{"compound": "Ge at the Σ17 (410) symmetric tilt grain boundary ([001] tilt axis) in fcc Cu", "system": "solute at the most compressed Cu site of the GB, 1 atom per 0.79 nm²", "method": "DFT-r2SCAN", "remark": "this method missed its lab check", "dopant or impurity segregation energy, bulk Cu substitutional site as zero (negative if trapped) [eV]": -0.18}